DFT results

When ordered CuTe0.5S1.5 (Cc) is calculated with r²SCAN, the computed least direct gap with spin-orbit coupling is 1.03 eV. We ran r²SCAN+rVV10 on Cs2RbAg3Sb2 (R-3m) and found that its computed least direct gap with spin-orbit coupling is 1.74 eV. When BaWS4 (P21/c) is calculated with r²SCAN+rVV10, the computed least direct gap with spin-orbit coupling is 2.00 eV. When C3H9IN6O (P-1) is calculated with r²SCAN+rVV10, the computed least direct gap with spin-orbit coupling is 3.77 eV.